Task: estimate the r2SCAN+SOC result for TiCuSi2 [P4/nmm].
Answer: formation enthalpy -0.44 eV per atom

Q: What does LDA give for HfTiSe4 [P2/m] (at 2 GPa)?
A: The density of electronic states g(E) within roughly 0.2 eV on either side of the Fermi level is 0.247 states/eV per atom.

Q: What does r2SCAN+SOC give for tetragonal yttrium gold germanide (YAu$_{2}$Ge$_{2}$) [No. 139] (P = 6 GPa)?
A: The theoretical E$_{g}$ is 0.00 eV.

Task: estimate the OFR2 result for HfTiAg2 [P4mm].
Answer: volume per atom 17.7 A^3/atom

Q: What does HSE give for Ag2Al2STeSe2 [C2, no. 5] ((001)-plane biaxial strain: -0.5%)?
A: The theoretical minimum direct band gap is 2.344 eV.

Q: What does SOGGA11 give for MgIr2Sn2 [P-3m1]?
A: The theoretical E$_{g}$ is 0.00 eV.

Q: What does r²SCAN give for monoclinic indium aluminum gallium nitride (InAl$_{3}$Ga$_{2}$N$_{6}$) [No. 8] (biaxially strained by +1.5% in the (001) plane)?
A: The unit cell dimension a is 5.633 angstrom, the length of lattice vector b is 9.744 angstrom, the unit-cell parameter c is 5.120 angstrom, the mass density is 4.955 g/cm3, the mean nearest-neighbour distance is 1.929 angstrom and the shortest In–neighbor distance in the first coordination shell is 2.158 angstrom.

Q: What does HSEsol give for PbCd2SeTe2 [Cm] (-1.5% uniaxial strain along [010])?
A: The theoretical minimum direct band gap is 2.128 eV.